monoclinic BaCl4Ge [#4] by DD-r2SCANH with spin-orbit coupling → DD-r2SCANH minimum direct gap minus fundamental gap 0.11 eV